Relaxed structures from a DFT study of a neutral Al atom on Ga's site in clean GaAs(001)-c(4×4)β, strained by +3.0% in its plane

They can include metastable forms and reference structures, such as a clean host or a free molecule. Learned potentials proposed many of the starting structures, and made any amorphous part.

A slab (AlAs62Ga47H12), relaxed in r2SCAN+rVV10 with the first 28 atoms held:
122
Lattice="11.6343 0 0 0 11.6343 0 0 0 32.5" pbc="T T F"
H 3.525 0.616 6
H 9.342 0.616 6
H 5.201 2.292 6
H 11.018 2.292 6
H 0.616 3.525 6
H 6.433 3.525 6
H 3.525 6.433 6
H 9.342 6.433 6
H 5.201 8.109 6
H 11.018 8.109 6
H 0.616 9.342 6
H 6.433 9.342 6
As 4.363 1.454 6.968
As 10.18 1.454 6.968
As 1.454 4.363 6.968
As 7.271 4.363 6.968
As 4.363 7.271 6.968
As 10.18 7.271 6.968
As 1.454 10.18 6.968
As 7.271 10.18 6.968
Ga 0 0 8.35
Ga 5.817 0 8.35
Ga 2.909 2.909 8.35
Ga 8.726 2.909 8.35
Ga 0 5.817 8.35
Ga 5.817 5.817 8.35
Ga 2.909 8.726 8.35
Ga 8.726 8.726 8.35
As 1.462 1.415 9.722
As 7.279 1.415 9.726
As 4.323 4.37 9.728
As 10.141 4.371 9.72
As 1.462 7.232 9.725
As 7.279 7.232 9.719
As 4.324 10.188 9.72
As 10.141 10.188 9.728
Ga 5.781 2.869 11.075
Ga 11.596 2.873 11.065
Ga 2.832 5.743 11.133
Ga 8.651 5.742 11.121
Ga 5.78 8.689 11.062
Ga 11.599 8.688 11.075
Ga 2.835 11.558 11.124
Ga 8.65 11.561 11.133
As 4.321 7.23 12.447
As 10.128 7.22 12.448
As 4.314 1.399 12.452
As 10.134 1.415 12.451
As 1.382 4.297 12.496
As 7.212 4.303 12.493
As 1.398 10.117 12.496
As 7.202 10.11 12.492
Ga 2.856 2.841 13.839
Ga 5.76 5.776 13.841
Ga 8.674 8.659 13.841
Ga 11.578 11.594 13.839
Ga 8.683 2.859 13.85
Ga 11.56 5.766 13.85
Ga 2.874 8.668 13.85
Ga 5.751 11.576 13.85
As 1.403 1.397 15.227
As 7.22 1.397 15.199
As 4.305 4.311 15.191
As 1.403 7.214 15.199
As 7.22 7.214 15.231
As 10.123 10.129 15.192
As 10.118 4.316 15.252
As 4.31 10.124 15.252
Ga 5.752 2.849 16.555
Ga 11.587 2.851 16.615
Ga 2.842 5.746 16.564
Ga 8.656 5.771 16.633
Ga 5.778 8.66 16.625
Ga 11.589 8.685 16.556
Ga 2.845 11.581 16.621
Ga 8.68 11.585 16.564
As 4.304 1.433 17.965
As 10.129 1.369 17.967
As 1.429 4.303 17.974
As 7.183 4.27 17.963
As 4.273 7.183 17.957
As 10.163 7.25 17.957
As 1.365 10.127 17.971
As 7.249 10.159 17.963
Ga 8.667 2.825 19.317
Ga 5.674 5.676 19.328
Ga 11.604 5.766 19.318
Ga 2.825 8.661 19.312
Ga 8.757 8.755 19.328
Ga 5.768 11.609 19.311
Ga 2.847 2.844 19.4
Ga 11.585 11.587 19.4
As 7.218 7.214 20.47
As 10.179 4.252 20.624
As 4.248 10.184 20.608
As 7.216 1.398 20.746
As 1.399 7.216 20.747
As 1.403 1.394 20.771
As 4.261 4.26 20.879
As 10.172 10.171 20.879
Ga 5.762 8.673 21.736
Al 8.665 5.765 21.767
Ga 11.572 2.861 22.146
Ga 8.774 0.161 22.218
Ga 5.652 2.628 22.22
Ga 2.636 5.657 22.218
Ga 0.168 8.78 22.221
Ga 2.866 11.564 22.152
As 4.458 7.275 23.248
As 7.257 4.441 23.254
As 9.989 7.174 23.253
As 7.157 9.974 23.252
As 4.266 1.22 23.724
As 10.167 1.571 23.719
As 1.226 4.265 23.72
As 1.576 10.166 23.725
As 9.058 3.54 24.749
As 10.891 5.374 24.748
As 6.309 6.31 24.664
As 8.12 8.119 24.665
As 3.547 9.052 24.755
As 5.378 10.885 24.757

A slab (AlAs62Ga47H12), relaxed in r2SCAN+rVV10 with the first 28 atoms held:
122
Lattice="11.6343 0 0 0 11.6343 0 0 0 32.5" pbc="T T F"
H 3.525 0.616 6
H 9.342 0.616 6
H 5.201 2.292 6
H 11.018 2.292 6
H 0.616 3.525 6
H 6.433 3.525 6
H 3.525 6.433 6
H 9.342 6.433 6
H 5.201 8.109 6
H 11.018 8.109 6
H 0.616 9.342 6
H 6.433 9.342 6
As 4.363 1.454 6.968
As 10.18 1.454 6.968
As 1.454 4.363 6.968
As 7.271 4.363 6.968
As 4.363 7.271 6.968
As 10.18 7.271 6.968
As 1.454 10.18 6.968
As 7.271 10.18 6.968
Ga 0 0 8.35
Ga 5.817 0 8.35
Ga 2.909 2.909 8.35
Ga 8.726 2.909 8.35
Ga 0 5.817 8.35
Ga 5.817 5.817 8.35
Ga 2.909 8.726 8.35
Ga 8.726 8.726 8.35
As 1.462 1.415 9.722
As 7.279 1.415 9.726
As 4.323 4.37 9.728
As 10.141 4.371 9.72
As 1.462 7.232 9.726
As 7.279 7.232 9.72
As 4.324 10.188 9.72
As 10.141 10.188 9.728
Ga 5.781 2.87 11.076
Ga 11.596 2.873 11.066
Ga 2.832 5.743 11.133
Ga 8.651 5.742 11.121
Ga 5.78 8.689 11.063
Ga 11.599 8.688 11.075
Ga 2.835 11.558 11.123
Ga 8.651 11.561 11.133
As 4.321 7.23 12.448
As 10.129 7.22 12.449
As 4.315 1.4 12.452
As 10.135 1.416 12.451
As 1.382 4.297 12.496
As 7.212 4.304 12.493
As 1.398 10.117 12.496
As 7.202 10.11 12.493
Ga 2.857 2.841 13.839
Ga 5.761 5.777 13.842
Ga 8.675 8.659 13.841
Ga 11.579 11.595 13.839
Ga 8.685 2.859 13.851
Ga 11.56 5.767 13.851
Ga 2.875 8.669 13.851
Ga 5.751 11.576 13.851
As 1.404 1.397 15.227
As 7.221 1.397 15.2
As 4.305 4.311 15.192
As 1.403 7.214 15.199
As 7.22 7.215 15.233
As 10.124 10.13 15.192
As 10.12 4.316 15.253
As 4.31 10.125 15.253
Ga 5.752 2.848 16.557
Ga 11.59 2.85 16.615
Ga 2.843 5.746 16.563
Ga 8.656 5.771 16.633
Ga 5.778 8.662 16.626
Ga 11.591 8.687 16.557
Ga 2.846 11.584 16.623
Ga 8.681 11.585 16.564
As 4.306 1.433 17.969
As 10.132 1.368 17.967
As 1.432 4.302 17.974
As 7.183 4.27 17.964
As 4.273 7.184 17.955
As 10.162 7.251 17.955
As 1.367 10.129 17.973
As 7.248 10.162 17.964
Ga 8.666 2.821 19.314
Ga 5.669 5.674 19.327
Ga 11.606 5.77 19.313
Ga 2.829 8.663 19.313
Ga 8.76 8.758 19.325
Ga 5.77 11.611 19.319
Ga 2.849 2.846 19.405
Ga 11.586 11.588 19.402
As 7.215 7.216 20.455
As 10.181 4.251 20.612
As 4.251 10.181 20.614
As 1.398 7.218 20.745
As 1.4 1.399 20.774
As 7.214 1.406 20.756
As 4.264 4.262 20.889
As 10.17 10.169 20.879
Ga 8.67 5.769 21.738
Ga 5.769 8.671 21.744
Ga 8.775 0.159 22.217
Al 5.678 2.662 22.238
Ga 11.57 2.867 22.151
Ga 2.633 5.661 22.217
Ga 0.165 8.777 22.219
Ga 2.867 11.569 22.153
As 7.281 4.465 23.259
As 9.975 7.155 23.255
As 4.456 7.281 23.254
As 7.158 9.975 23.26
As 4.276 1.222 23.71
As 10.169 1.568 23.719
As 1.23 4.267 23.722
As 1.569 10.169 23.722
As 6.308 6.314 24.671
As 8.122 8.118 24.669
As 9.061 3.538 24.756
As 10.89 5.375 24.755
As 3.544 9.063 24.756
As 5.374 10.899 24.757

A slab (AlAs62Ga47H12), relaxed in r2SCAN+rVV10 with the first 28 atoms held:
122
Lattice="11.6343 0 0 0 11.6343 0 0 0 32.5" pbc="T T F"
H 3.525 0.616 6
H 9.342 0.616 6
H 5.201 2.292 6
H 11.018 2.292 6
H 0.616 3.525 6
H 6.433 3.525 6
H 3.525 6.433 6
H 9.342 6.433 6
H 5.201 8.109 6
H 11.018 8.109 6
H 0.616 9.342 6
H 6.433 9.342 6
As 4.363 1.454 6.968
As 10.18 1.454 6.968
As 1.454 4.363 6.968
As 7.271 4.363 6.968
As 4.363 7.271 6.968
As 10.18 7.271 6.968
As 1.454 10.18 6.968
As 7.271 10.18 6.968
Ga 0 0 8.35
Ga 5.817 0 8.35
Ga 2.909 2.909 8.35
Ga 8.726 2.909 8.35
Ga 0 5.817 8.35
Ga 5.817 5.817 8.35
Ga 2.909 8.726 8.35
Ga 8.726 8.726 8.35
As 1.462 1.415 9.723
As 7.279 1.415 9.726
As 4.323 4.37 9.728
As 10.141 4.371 9.72
As 1.462 7.232 9.725
As 7.279 7.232 9.72
As 4.324 10.188 9.72
As 10.141 10.188 9.728
Ga 5.781 2.87 11.076
Ga 11.596 2.873 11.065
Ga 2.832 5.743 11.133
Ga 8.651 5.743 11.121
Ga 5.78 8.689 11.063
Ga 11.599 8.688 11.075
Ga 2.835 11.558 11.124
Ga 8.651 11.562 11.133
As 4.321 7.23 12.448
As 10.129 7.22 12.449
As 4.315 1.4 12.452
As 10.135 1.416 12.451
As 1.382 4.297 12.496
As 7.212 4.304 12.493
As 1.398 10.117 12.496
As 7.202 10.111 12.493
Ga 2.856 2.841 13.839
Ga 5.76 5.777 13.842
Ga 8.675 8.66 13.842
Ga 11.579 11.595 13.839
Ga 8.685 2.859 13.851
Ga 11.561 5.767 13.851
Ga 2.875 8.668 13.851
Ga 5.752 11.576 13.851
As 1.404 1.397 15.226
As 7.221 1.397 15.2
As 4.305 4.311 15.192
As 1.404 7.214 15.2
As 7.22 7.215 15.232
As 10.124 10.13 15.192
As 10.12 4.316 15.253
As 4.31 10.125 15.252
Ga 5.752 2.848 16.557
Ga 11.589 2.85 16.615
Ga 2.842 5.745 16.565
Ga 8.656 5.772 16.632
Ga 5.776 8.663 16.625
Ga 11.592 8.687 16.557
Ga 2.845 11.583 16.622
Ga 8.683 11.586 16.565
As 4.304 1.433 17.968
As 10.134 1.368 17.969
As 1.431 4.3 17.976
As 7.183 4.27 17.962
As 4.271 7.186 17.956
As 10.163 7.251 17.955
As 1.366 10.13 17.974
As 7.248 10.162 17.962
Ga 8.667 2.825 19.314
Ga 5.671 5.675 19.323
Ga 11.606 5.769 19.314
Ga 2.825 8.662 19.314
Ga 8.761 8.76 19.323
Ga 5.769 11.61 19.314
Ga 2.845 2.842 19.408
Ga 11.589 11.591 19.408
As 7.219 7.214 20.45
As 10.181 4.252 20.614
As 4.255 10.178 20.616
As 7.217 1.402 20.747
As 1.397 7.216 20.747
As 1.409 1.39 20.789
As 4.261 4.265 20.878
As 10.168 10.172 20.878
Ga 8.667 5.766 21.742
Ga 5.772 8.663 21.738
Ga 8.775 0.164 22.219
Ga 5.658 2.641 22.218
Ga 11.568 2.866 22.151
Ga 2.634 5.658 22.22
Ga 0.158 8.776 22.218
Al 2.881 11.551 22.173
As 7.275 4.461 23.254
As 9.972 7.158 23.253
As 4.458 7.277 23.251
As 7.156 9.975 23.252
As 4.276 1.247 23.723
As 10.166 1.572 23.721
As 1.227 4.267 23.723
As 1.552 10.157 23.725
As 6.31 6.314 24.668
As 8.12 8.123 24.668
As 9.055 3.545 24.754
As 10.888 5.379 24.754
As 3.543 9.058 24.75
As 5.374 10.891 24.75

A slab (AlAs62Ga47H12), relaxed in r2SCAN+rVV10 with the first 28 atoms held:
122
Lattice="11.6343 0 0 0 11.6343 0 0 0 32.5" pbc="T T F"
H 3.525 0.616 6
H 9.342 0.616 6
H 5.201 2.292 6
H 11.018 2.292 6
H 0.616 3.525 6
H 6.433 3.525 6
H 3.525 6.433 6
H 9.342 6.433 6
H 5.201 8.109 6
H 11.018 8.109 6
H 0.616 9.342 6
H 6.433 9.342 6
As 4.363 1.454 6.968
As 10.18 1.454 6.968
As 1.454 4.363 6.968
As 7.271 4.363 6.968
As 4.363 7.271 6.968
As 10.18 7.271 6.968
As 1.454 10.18 6.968
As 7.271 10.18 6.968
Ga 0 0 8.35
Ga 5.817 0 8.35
Ga 2.909 2.909 8.35
Ga 8.726 2.909 8.35
Ga 0 5.817 8.35
Ga 5.817 5.817 8.35
Ga 2.909 8.726 8.35
Ga 8.726 8.726 8.35
As 1.462 1.415 9.722
As 7.279 1.415 9.726
As 4.323 4.37 9.728
As 10.141 4.371 9.72
As 1.462 7.232 9.726
As 7.279 7.232 9.72
As 4.324 10.188 9.72
As 10.141 10.188 9.728
Ga 5.781 2.87 11.075
Ga 11.596 2.873 11.066
Ga 2.832 5.743 11.133
Ga 8.651 5.743 11.121
Ga 5.78 8.689 11.063
Ga 11.599 8.688 11.076
Ga 2.835 11.558 11.124
Ga 8.65 11.561 11.133
As 4.322 7.23 12.448
As 10.128 7.22 12.449
As 4.315 1.4 12.452
As 10.135 1.416 12.451
As 1.382 4.297 12.496
As 7.212 4.304 12.493
As 1.398 10.117 12.496
As 7.202 10.11 12.493
Ga 2.857 2.841 13.839
Ga 5.76 5.776 13.842
Ga 8.674 8.659 13.842
Ga 11.579 11.595 13.839
Ga 8.685 2.86 13.851
Ga 11.561 5.767 13.85
Ga 2.875 8.669 13.851
Ga 5.751 11.576 13.85
As 1.404 1.397 15.226
As 7.22 1.397 15.199
As 4.305 4.311 15.193
As 1.403 7.214 15.199
As 7.22 7.214 15.234
As 10.124 10.13 15.192
As 10.12 4.316 15.252
As 4.311 10.126 15.252
Ga 5.755 2.848 16.558
Ga 11.589 2.851 16.614
Ga 2.842 5.749 16.565
Ga 8.656 5.769 16.634
Ga 5.775 8.662 16.626
Ga 11.591 8.687 16.556
Ga 2.845 11.583 16.622
Ga 8.681 11.585 16.564
As 4.304 1.433 17.968
As 10.133 1.367 17.967
As 1.431 4.302 17.974
As 7.183 4.271 17.969
As 4.273 7.185 17.962
As 10.163 7.25 17.956
As 1.365 10.13 17.973
As 7.248 10.161 17.963
Ga 8.668 2.822 19.312
Al 5.674 5.676 19.334
Ga 11.606 5.769 19.314
Ga 2.825 8.666 19.312
Ga 8.766 8.763 19.325
Ga 5.767 11.608 19.314
Ga 2.846 2.843 19.406
Ga 11.587 11.589 19.404
As 7.221 7.22 20.447
As 10.181 4.252 20.614
As 4.251 10.181 20.614
As 7.217 1.399 20.746
As 1.399 7.216 20.746
As 1.399 1.398 20.777
As 4.261 4.261 20.884
As 10.172 10.172 20.882
Ga 8.666 5.767 21.743
Ga 5.769 8.668 21.742
Ga 8.775 0.164 22.22
Ga 5.656 2.632 22.221
Ga 11.566 2.867 22.153
Ga 2.632 5.656 22.221
Ga 0.165 8.775 22.22
Ga 2.866 11.565 22.154
As 7.275 4.458 23.255
As 9.974 7.157 23.255
As 4.459 7.275 23.253
As 7.157 9.974 23.256
As 4.267 1.226 23.725
As 10.166 1.571 23.723
As 1.226 4.266 23.726
As 1.57 10.165 23.725
As 6.311 6.311 24.67
As 8.12 8.12 24.67
As 9.055 3.544 24.756
As 10.887 5.378 24.757
As 3.544 9.053 24.756
As 5.377 10.887 24.757

A slab (AlAs62Ga47H12), relaxed in r2SCAN+rVV10 with the first 28 atoms held:
122
Lattice="11.6343 0 0 0 11.6343 0 0 0 32.5" pbc="T T F"
H 3.525 0.616 6
H 9.342 0.616 6
H 5.201 2.292 6
H 11.018 2.292 6
H 0.616 3.525 6
H 6.433 3.525 6
H 3.525 6.433 6
H 9.342 6.433 6
H 5.201 8.109 6
H 11.018 8.109 6
H 0.616 9.342 6
H 6.433 9.342 6
As 4.363 1.454 6.968
As 10.18 1.454 6.968
As 1.454 4.363 6.968
As 7.271 4.363 6.968
As 4.363 7.271 6.968
As 10.18 7.271 6.968
As 1.454 10.18 6.968
As 7.271 10.18 6.968
Ga 0 0 8.35
Ga 5.817 0 8.35
Ga 2.909 2.909 8.35
Ga 8.726 2.909 8.35
Ga 0 5.817 8.35
Ga 5.817 5.817 8.35
Ga 2.909 8.726 8.35
Ga 8.726 8.726 8.35
As 1.462 1.415 9.722
As 7.279 1.415 9.725
As 4.323 4.37 9.728
As 10.141 4.371 9.72
As 1.462 7.232 9.726
As 7.279 7.233 9.72
As 4.324 10.188 9.72
As 10.141 10.188 9.728
Ga 5.781 2.869 11.075
Ga 11.596 2.873 11.065
Ga 2.832 5.743 11.133
Ga 8.651 5.743 11.121
Ga 5.78 8.689 11.063
Ga 11.599 8.688 11.076
Ga 2.835 11.558 11.124
Ga 8.65 11.561 11.133
As 4.322 7.23 12.448
As 10.129 7.22 12.449
As 4.315 1.4 12.452
As 10.135 1.416 12.451
As 1.382 4.297 12.496
As 7.212 4.303 12.493
As 1.398 10.117 12.496
As 7.202 10.111 12.493
Ga 2.856 2.841 13.838
Ga 5.761 5.776 13.841
Ga 8.675 8.66 13.841
Ga 11.579 11.595 13.839
Ga 8.684 2.859 13.851
Ga 11.56 5.767 13.851
Ga 2.875 8.668 13.851
Ga 5.752 11.577 13.851
As 1.404 1.398 15.226
As 7.221 1.398 15.201
As 4.304 4.311 15.191
As 1.403 7.214 15.2
As 7.221 7.215 15.232
As 10.124 10.13 15.192
As 10.119 4.315 15.254
As 4.31 10.125 15.253
Ga 5.75 2.849 16.557
Ga 11.589 2.848 16.616
Ga 2.842 5.746 16.564
Ga 8.655 5.772 16.633
Ga 5.778 8.662 16.626
Ga 11.591 8.687 16.557
Ga 2.845 11.583 16.622
Ga 8.684 11.585 16.565
As 4.304 1.432 17.968
As 10.132 1.368 17.972
As 1.431 4.302 17.975
As 7.18 4.272 17.966
As 4.271 7.186 17.956
As 10.163 7.251 17.956
As 1.367 10.128 17.974
As 7.249 10.161 17.963
Al 8.663 2.826 19.318
Ga 5.67 5.678 19.326
Ga 11.611 5.774 19.315
Ga 2.828 8.664 19.315
Ga 8.761 8.758 19.326
Ga 5.766 11.605 19.316
Ga 2.847 2.844 19.404
Ga 11.589 11.587 19.404
As 7.218 7.216 20.456
As 10.184 4.255 20.609
As 4.251 10.181 20.618
As 7.215 1.395 20.748
As 1.402 7.217 20.749
As 1.4 1.399 20.777
As 4.262 4.262 20.881
As 10.171 10.17 20.881
Ga 8.669 5.766 21.744
Ga 5.768 8.666 21.743
Ga 8.774 0.16 22.223
Ga 5.654 2.631 22.222
Ga 11.569 2.871 22.154
Ga 2.635 5.655 22.222
Ga 0.164 8.776 22.221
Ga 2.865 11.567 22.156
As 7.275 4.458 23.254
As 9.975 7.158 23.256
As 4.46 7.274 23.255
As 7.158 9.972 23.258
As 4.264 1.228 23.729
As 10.167 1.571 23.722
As 1.231 4.265 23.728
As 1.571 10.165 23.726
As 6.312 6.31 24.67
As 8.122 8.119 24.673
As 9.056 3.544 24.756
As 10.888 5.376 24.757
As 3.545 9.053 24.757
As 5.377 10.887 24.758

A slab (AlAs62Ga47H12), relaxed in r2SCAN+rVV10 with the first 28 atoms held:
122
Lattice="11.6343 0 0 0 11.6343 0 0 0 32.5" pbc="T T F"
H 3.525 0.616 6
H 9.342 0.616 6
H 5.201 2.292 6
H 11.018 2.292 6
H 0.616 3.525 6
H 6.433 3.525 6
H 3.525 6.433 6
H 9.342 6.433 6
H 5.201 8.109 6
H 11.018 8.109 6
H 0.616 9.342 6
H 6.433 9.342 6
As 4.363 1.454 6.968
As 10.18 1.454 6.968
As 1.454 4.363 6.968
As 7.271 4.363 6.968
As 4.363 7.271 6.968
As 10.18 7.271 6.968
As 1.454 10.18 6.968
As 7.271 10.18 6.968
Ga 0 0 8.35
Ga 5.817 0 8.35
Ga 2.909 2.909 8.35
Ga 8.726 2.909 8.35
Ga 0 5.817 8.35
Ga 5.817 5.817 8.35
Ga 2.909 8.726 8.35
Ga 8.726 8.726 8.35
As 1.462 1.415 9.722
As 7.279 1.415 9.726
As 4.323 4.37 9.728
As 10.141 4.371 9.72
As 1.462 7.232 9.726
As 7.279 7.232 9.72
As 4.324 10.188 9.72
As 10.141 10.188 9.728
Ga 5.781 2.87 11.076
Ga 11.596 2.873 11.065
Ga 2.832 5.743 11.133
Ga 8.651 5.743 11.121
Ga 5.78 8.689 11.063
Ga 11.599 8.688 11.076
Ga 2.835 11.558 11.123
Ga 8.651 11.561 11.133
As 4.322 7.23 12.448
As 10.129 7.22 12.449
As 4.315 1.4 12.452
As 10.135 1.416 12.451
As 1.382 4.297 12.496
As 7.212 4.304 12.493
As 1.398 10.117 12.496
As 7.202 10.11 12.493
Ga 2.857 2.841 13.839
Ga 8.685 2.859 13.85
Ga 5.76 5.776 13.842
Ga 2.875 8.669 13.85
Ga 8.675 8.659 13.842
Ga 11.58 11.595 13.839
Ga 11.561 5.767 13.851
Ga 5.751 11.576 13.851
As 1.404 1.398 15.228
As 7.222 1.397 15.199
As 4.305 4.311 15.193
As 1.404 7.215 15.199
As 7.221 7.214 15.233
As 10.124 10.13 15.193
As 10.119 4.315 15.252
As 4.31 10.124 15.252
Ga 5.754 2.846 16.556
Ga 11.588 2.852 16.615
Ga 2.841 5.748 16.564
Ga 8.656 5.771 16.633
Ga 5.777 8.661 16.626
Ga 11.592 8.687 16.557
Ga 2.847 11.582 16.622
Ga 8.682 11.586 16.565
As 4.306 1.433 17.97
As 10.132 1.368 17.969
As 1.431 4.303 17.977
As 7.183 4.27 17.963
As 4.273 7.185 17.957
As 10.162 7.252 17.956
As 1.366 10.129 17.975
As 7.25 10.16 17.963
Ga 8.666 2.825 19.315
Ga 5.674 5.676 19.327
Ga 11.604 5.771 19.314
Ga 2.827 8.663 19.315
Ga 8.76 8.757 19.327
Ga 5.769 11.606 19.314
Al 2.848 2.846 19.406
Ga 11.584 11.586 19.407
As 7.217 7.216 20.459
As 10.181 4.252 20.616
As 4.251 10.181 20.616
As 7.217 1.399 20.748
As 1.4 7.216 20.748
As 1.399 1.398 20.774
As 4.265 4.265 20.883
As 10.169 10.169 20.882
Ga 8.666 5.765 21.746
Ga 5.766 8.667 21.745
Ga 8.775 0.163 22.221
Ga 5.661 2.637 22.223
Ga 11.567 2.864 22.155
Ga 2.637 5.66 22.224
Ga 0.164 8.776 22.221
Ga 2.863 11.565 22.156
As 7.277 4.457 23.259
As 9.974 7.157 23.257
As 4.458 7.277 23.258
As 7.157 9.974 23.257
As 4.266 1.228 23.724
As 10.166 1.571 23.725
As 1.229 4.266 23.725
As 1.57 10.165 23.727
As 6.311 6.312 24.673
As 8.121 8.12 24.672
As 9.057 3.544 24.76
As 10.89 5.377 24.758
As 3.544 9.056 24.76
As 5.377 10.89 24.758

A slab (AlAs62Ga47H12), relaxed in r2SCAN+rVV10 with the first 28 atoms held:
122
Lattice="11.6343 0 0 0 11.6343 0 0 0 32.5" pbc="T T F"
H 3.525 0.616 6
H 9.342 0.616 6
H 5.201 2.292 6
H 11.018 2.292 6
H 0.616 3.525 6
H 6.433 3.525 6
H 3.525 6.433 6
H 9.342 6.433 6
H 5.201 8.109 6
H 11.018 8.109 6
H 0.616 9.342 6
H 6.433 9.342 6
As 4.363 1.454 6.968
As 10.18 1.454 6.968
As 1.454 4.363 6.968
As 7.271 4.363 6.968
As 4.363 7.271 6.968
As 10.18 7.271 6.968
As 1.454 10.18 6.968
As 7.271 10.18 6.968
Ga 0 0 8.35
Ga 5.817 0 8.35
Ga 2.909 2.909 8.35
Ga 8.726 2.909 8.35
Ga 0 5.817 8.35
Ga 5.817 5.817 8.35
Ga 2.909 8.726 8.35
Ga 8.726 8.726 8.35
As 1.462 1.415 9.723
As 7.279 1.415 9.725
As 4.324 4.37 9.728
As 10.141 4.371 9.72
As 1.462 7.232 9.725
As 7.279 7.232 9.72
As 4.324 10.188 9.72
As 10.141 10.187 9.728
Ga 5.781 2.87 11.076
Ga 11.596 2.873 11.066
Ga 2.832 5.743 11.133
Ga 8.651 5.743 11.121
Ga 5.78 8.689 11.063
Ga 11.599 8.688 11.076
Ga 2.835 11.558 11.124
Ga 8.651 11.561 11.133
As 4.321 7.23 12.448
As 10.128 7.22 12.45
As 4.315 1.4 12.452
As 10.135 1.415 12.451
As 1.383 4.297 12.495
As 7.212 4.304 12.494
As 1.398 10.117 12.496
As 7.202 10.111 12.492
Ga 2.857 2.841 13.839
Ga 5.759 5.778 13.842
Ga 8.673 8.66 13.842
Ga 11.579 11.595 13.839
Ga 8.686 2.858 13.851
Ga 11.562 5.765 13.851
Ga 2.875 8.668 13.851
Ga 5.752 11.576 13.851
As 1.405 1.396 15.226
As 7.221 1.397 15.2
As 4.305 4.311 15.193
As 1.403 7.214 15.2
As 7.22 7.215 15.236
As 10.124 10.13 15.193
As 10.121 4.314 15.256
As 4.309 10.126 15.252
Ga 5.75 2.845 16.559
Ga 11.591 2.848 16.614
Ga 2.843 5.746 16.565
Al 8.658 5.771 16.635
Ga 5.775 8.664 16.625
Ga 11.594 8.69 16.559
Ga 2.845 11.583 16.623
Ga 8.682 11.586 16.565
As 4.303 1.432 17.969
As 10.131 1.369 17.968
As 1.431 4.302 17.975
As 7.18 4.27 17.961
As 4.272 7.185 17.957
As 10.164 7.254 17.955
As 1.368 10.131 17.975
As 7.249 10.161 17.964
Ga 8.663 2.824 19.315
Ga 5.671 5.673 19.327
Ga 11.607 5.772 19.316
Ga 2.827 8.663 19.316
Ga 8.762 8.76 19.327
Ga 5.768 11.608 19.316
Ga 2.847 2.845 19.405
Ga 11.586 11.589 19.405
As 7.217 7.217 20.457
As 10.181 4.253 20.615
As 4.252 10.182 20.616
As 7.217 1.398 20.749
As 1.401 7.216 20.749
As 1.4 1.399 20.777
As 4.262 4.263 20.882
As 10.17 10.171 20.882
Ga 8.666 5.766 21.745
Ga 5.767 8.668 21.744
Ga 8.775 0.163 22.222
Ga 5.658 2.636 22.221
Ga 11.567 2.868 22.153
Ga 2.635 5.657 22.223
Ga 0.164 8.776 22.221
Ga 2.866 11.566 22.155
As 7.275 4.459 23.257
As 9.974 7.158 23.256
As 4.459 7.276 23.256
As 7.157 9.974 23.258
As 4.266 1.228 23.724
As 10.167 1.571 23.724
As 1.228 4.266 23.725
As 1.57 10.166 23.725
As 6.312 6.312 24.672
As 8.121 8.121 24.672
As 9.056 3.544 24.757
As 10.889 5.378 24.757
As 3.544 9.055 24.757
As 5.377 10.889 24.758
